Simulation summary

We ran r²SCAN on an O atom (bonded to 2 Ga and 2 Zn; to 1 Ga and 2 Zn without the defect; 3.89 Å from the defect) at an O vacancy holding two H (charge +2; as one H on metal and a hydroxyl; the missing O was bonded to 3 Ga; nearest metals Ga at 1.6 Å, Ga at 2.6 Å, Ga at 3.0 Å, Ga at 3.3 Å and Ga at 3.3 Å) in gallium zinc oxide (amorphous, 5 Ga per 1 Zn) (remark: such values missed their lab check; a learned potential made the glass) and found that its C_Q(¹⁷O) is 4.83 MHz and its electric field gradient asymmetry parameter is 0.24. We ran r²SCAN on an O atom (neighbours In at 2.10 Å (which has 5 O), In at 2.11 Å (6 O), In at 2.15 Å (6 O); 3.66 Å from the defect) at interstitial H (charge -1; as H on metal; nearest metals Ga at 1.7 Å, In at 1.9 Å, In at 2.9 Å, In at 3.2 Å and Ga at 3.6 Å) in indium gallium oxide (amorphous, 2 In per 1 Ga) (remark: such values missed their lab check; a learned potential made the glass; usually not the lowest form at this charge) and found that its C_Q(¹⁷O) is 4.72 MHz and its electric field gradient asymmetry parameter is 0.26. When an O atom (bonded to 3 Ga; 2.77 Å from the defect) at an O vacancy holding one H (charge -1; as H on metal; the missing O was bonded to 1 In and 2 Ga; nearest metals Ga at 1.7 Å, In at 1.9 Å, Ga at 2.1 Å, Ga at 3.1 Å and Ga at 3.6 Å) in indium gallium oxide (amorphous, 1 In per 5 Ga) is calculated with HSE06 on r²SCAN geometries (remark: such values missed their lab check; a learned potential made the glass; metals trap two of the electrons, and in HSE06 such forms are almost never as stable as charge +1), the C_Q(¹⁷O) is 6.21 MHz. We ran LAK on r²SCAN geometries on an O atom (bonded to 2 In and 1 Ga at 1.84 to 2.29 Å) in amorphous In-Ga oxide (In:Ga = 1:2) (defect-free, quenched sample 8) (remark: such values missed their lab check; a learned potential made the glass) and found that its C_Q(¹⁷O) is 4.96 MHz. When an O atom (bonded to 2 Ga and 2 Zn; 3.85 Å from the defect) at an O vacancy holding two H (charge +2; as one H on metal and a hydroxyl; the missing O was bonded to 2 Ga and 1 Zn; nearest metals Ga at 1.7 Å, Zn at 2.0 Å, Ga at 2.5 Å, Zn at 2.9 Å and Ga at 3.1 Å) in gallium zinc oxide (amorphous, 2 Ga per 1 Zn) is calculated with HSE06 on r²SCAN geometries (remark: such values missed their lab check; a learned potential made the glass; includes a lasting rearrangement of the glass), the C_Q(¹⁷O) is 2.89 MHz. We ran LAK on r²SCAN geometries on an O atom (neighbours Ga at 1.90 Å (which has 4 O), Ga at 1.99 Å (5 O), In at 2.14 Å (6 O), In at 2.60 Å (5 O); 2.51 Å from the defect) at an O vacancy (charge 0; the missing O was bonded to 1 In and 2 Ga; nearest metals Ga at 1.3 Å, In at 1.9 Å, Ga at 2.0 Å, Zn at 3.3 Å and Ga at 3.4 Å) in a-In–Ga–Zn–O with cation ratio In:Ga:Zn = 1:4:1 (remark: such values missed their lab check; a learned potential made the glass) and found that its C_Q(¹⁷O) is 3.21 MHz and its electric field gradient asymmetry parameter is 0.58.